First-principles data

Formula; System; Method; Mean Ga-N bond length [Å]; Shortest intermolecular C-H contact [Å]; Shortest intermolecular H-H contact [Å]; Shortest intermolecular C-C contact [Å]; Shortest intermolecular Ga-C contact [Å]
solid Ga(C10H18N3)H2 (C10H18N3 has SMILES CN(C)Cc1ccc(CN(C)C)[n-]1); P21/c molecular solid, 4 f.u. in each primitive cell, hypothetical packing borrowed from the analogous aluminum compound; rev-vdW-DF2; 2.220; 2.57; 2.16; 3.41; 3.85